{"formula": "Ge3N8Si3", "sg": "P-6", "case": "uniaxial strain ε = +3% along [0001]", "xc": "PBEsol", "remark": "doubtful", "energy difference ΔE with respect to the unstrained lattice [meV atom⁻¹]": 12.80}
{"formula": "TiTaRu2Si4", "sg": "P2/m", "xc": "PET-OMat-S (machine-learned potential)", "Hill-averaged shear modulus G_H [GPa]": 89.91, "polycrystalline Young's modulus (Hill) [GPa]": 230.2}
{"formula": "titanium ruthenium oxide TiRu3O8", "sg": "C2/m", "case": "uniaxial strain ε = -1% along [001]", "xc": "r2SCAN", "cell volume per atom [Å³/atom]": 10}
{"formula": "NbO6SbSr2", "sg": "P4/mmm", "xc": "SevenNet-l3i5 (machine-learned potential)", "bulk modulus [GPa]": 117}
{"formula": "AsNiO6V", "sg": "Cc", "xc": "r²SCAN+rVV10", "computed band gap [eV]": 1.9}
{"formula": "titanium molybdenum nitride TiMoN2", "sg": "P-3m1", "xc": "PET-OMat-S (machine-learned potential)", "remark": "without LO-TO splitting", "highest-frequency Γ mode without LO–TO splitting [cm^-1]": 562}
{"formula": "tantalum niobium carbide Ta2Nb4C3", "sg": "P-3m1", "case": "uniaxial strain ε = +0.75% along [1-100]", "xc": "PBE", "cell volume per atom [Å³/atom]": 14}
{"formula": "cubic double perovskite Ba2CdO6Os", "xc": "r2SCAN", "remark": "doubtful: it includes the strain energy of another functional's geometry", "formation enthalpy [eV per atom]": -2.1}